Simulation summary

[r2SCAN meta-GGA] La₄AuZn₂Al (space group C2/m, monoclinic): mean Au–neighbor distance (8 nearest neighbors) = 3.247 angstrom